Calculated properties

- Ni$_{3}$Cu$_{3}$InSn (#25): DFT-r2SCAN formation enthalpy 0.31 eV/atom
- TiPtTe$_{4}$ (#10): SevenNet-0 (machine-learned potential) (remark: doubtful: it includes the strain energy of another functional's geometry) formation enthalpy -0.55 eV/atom
- Ba$_{2}$LaTaO$_{6}$ (#123): DFT-r2SCAN formation enthalpy -3.09 eV/atom
- GeSc2Te4 (Cccm): PET-OMat-S (machine-learned potential) formation enthalpy -0.81 eV/atom